Computed values

crystal  symmetry  case  functional  remark  result
tetragonal HfIrCuSn  I-4m2  -  PET-OMAD-S (machine-learned potential)  doubtful: the cell is unstable against strain in DFT  shear modulus (Hill average) 21.90 GPa; Young's modulus (Hill average) 62.96 GPa; elastic constant C11 220.7 GPa; elastic constant C12 116.5 GPa; elastic constant C13 165.6 GPa; elastic constant C33 172.8 GPa
rhombohedral ordered In0.2Al0.8N  R-3m  8 GPa  GGA-PBEsol  without LO-TO splitting  top optical phonon 818 cm-1